Crystal  Space group  Case  Method  Remark  Result
rutile titania  No. 136  ruthenium substituting for titanium (Ru_Ti), total magnetization (μB): 1 for q = -1, 0 for q = -2  HSE06  depends on the cell's size; the host also self-traps holes; such energies were too low in their lab check  photon energy of vertical emission on hole capture at charge -2, if radiative 2.20 eV; vertical hole photoionization energy of the defect in charge state -1 3.28 eV
monoclinic hafnia  No. 14  sulfur-vacancy pair (S_O–V_O), 3-fold Hf-coordinated O site (mean distance 2.08 Å) and 3-fold Hf-coordinated O site (mean distance 2.08 Å), total magnetic moment 1 μB for q = +3 and 0 μB for q = +2, metastable configuration for q = +3  r2SCAN  it has rearranged away from the named sites; one charge is never the lowest (negative U); such energies were too low in their lab check  vertical luminescence energy for conduction-band electron capture, initial defect charge +3 3.40 eV
monoclinic zirconium dioxide  -  arsenic substituting for zirconium (As_Zr), total magnetization (μB): 1 for q = -2, 0 for q = -3  HISS  one charge is never the lowest (negative U); the same atoms are lower as another defect; a lower electronic state was found; the host also self-traps holes; such values missed their lab check  photon energy of vertical emission on hole capture at charge -3, if radiative 4.36 eV
β-silicon nitride  No. 176  silicon-hydrogen pair (Si_N–Hᵢ), N site surrounded by 3 Si atoms averaging 1.73 Å away, m_tot(q = +2) = 0 μB, m_tot(q = +1) = 1 μB, q = +1 not in its ground-state configuration  HSE06  one charge is never the lowest (negative U); the pair isn't bound at some charges; such energies were too low in their lab check  vertical luminescence energy for conduction-band electron capture, initial defect charge +2 1.78 eV; vertical optical ionization energy, electron to the conduction band, initial charge state +1 4.26 eV; photon energy of vertical emission on hole capture at charge +1, if radiative 1.51 eV; vertical hole photoionization energy of the defect in charge state +2 3.98 eV
hexagonal lanthana  -  carbon substituting for oxygen (C_O), spin magnetic moments of 0 and 1 μB in charge states +6 and +5, respectively, metastable in charge state +5  HSE06  it has rearranged away from the named sites; one charge is never the lowest (negative U); an unsure charge correction; the host also self-traps holes; such energies were too low in their lab check  photon energy of vertical emission on hole capture at charge +5, if radiative 2.31 eV; vertical hole photoionization energy of the defect in charge state +6 4.61 eV
wurtzite aluminum nitride  No. 186  gold substituting for aluminum (Au_Al), total magnetization (μB): 3 for q = +1, 2 for q = 0  DD-r²SCAN  such values missed their lab check  vertical luminescence energy for conduction-band electron capture, initial defect charge +1 4.44 eV; vertical optical ionization energy, electron to the conduction band, initial charge state 0 5.55 eV; photon energy of vertical emission on hole capture at charge 0, if radiative 1.10 eV; vertical hole photoionization energy of the defect in charge state +1 2.21 eV
HfZrO4  Pc  S on O's site, on the O site with 2 Hf + 2 Zr neighbours at a mean 2.19 Å, net spin 0 μB at charge +6 and 1 μB at charge +5  DD-r²SCAN  it has rearranged away from the named sites; one charge is never the lowest (negative U); an unsure charge correction; a lower structure may be missing; the host also self-traps holes; such values missed their lab check  photon energy of vertical emission on hole capture at charge +5, if radiative 0.76 eV; vertical hole photoionization energy of the defect in charge state +6 4.98 eV
4H-SiC  P63mc  vanadium (V, which isn't a vacancy) on Si's site next to a vacancy of Si, on the hexagonal site of Si and the quasi-cubic site of Si, net spin 2 μB at charge -1 and 1 μB at charge -2  DD-r²SCAN  the spin is unsure; a lower electronic state was found; such values missed their lab check  vertical luminescence energy for conduction-band electron capture, initial defect charge -1 0.59 eV; vertical optical ionization energy, electron to the conduction band, initial charge state -2 1.41 eV; photon energy of vertical emission on hole capture at charge -2, if radiative 2.09 eV; vertical hole photoionization energy of the defect in charge state -1 2.91 eV